Computed values

1. Sc2AsPO8 (Amm2): SevenNet-l3i5 (machine-learned potential) incompressibility 80 GPa